| crystal | symmetry | system | method | remark | isotropic HFCC of ²⁹Si [MHz] | ²⁹Si anisotropic hyperfine parameter b (with A∥ = a + 2b) [MHz] |
|---|---|---|---|---|---|---|
| Si | - | defect pair of a substitutional S dopant and a substitutional In dopant, charge 0, spin 1/2, about C3v symmetry, nucleus: Si with 4 Si at 2.35 to 2.36 Å, 3.86 Å from the atom with the most spin, mean of 3 alike | DD-PBE0 on HSE06 geometries | probably depends on the cell's size; the isotropic part lacks core polarization | -12.3 | -0.62 |
| 4H-SiC | P63mc | Sc on Si's site next to interstitial F, 4H polytype, charge +1, spin 1/2, on the quasi-cubic site of Si, about Cs symmetry, nucleus: Si with 4 C at 1.87 to 1.89 Å, 1.87 Å from the atom with the most spin, mean of 2 alike | PBEsol on HSE06 geometries | the isotropic part lacks core polarization | 16.0 | -0.76 |